First-principles data

ZrTi$_4$N$_5$ (space group #12), neutral antisite zirconium on the titanium sublattice (site 1 of 2), 30 atoms per supercell, pure elements as reference by DFT-PBE (remark: doubtful: it includes the strain energy of another functional's geometry) -> defect formation energy 0.41 eV
(010) GaAl$_2$P$_3$ surface (space group #9), t$_{film}$ = 5.8 Å by HSE06@PBE -> electron affinity 4.92 eV
InMnO3 (space group P63/mmc), neutral Mn vacancy, 30-atom cell by DFT-r2SCAN (remark: not the ground state) -> density of states within about 0.4 eV of the Fermi level 0.078 states/eV per atom, spin polarisation near the Fermi level 99.98 %, net spin moment of the cell 17 μB, largest spin moment on one atom 3.062 μB
Ag (space group Fm-3m), (110) surface, 4.2 Å film by CHGNet 0.3.0 (machine-learned potential) -> surface energy 0.65 J/m² [measured: Ag (Fm-3m): mean surface energy = 1.14 J/m² (crystal-vapor)]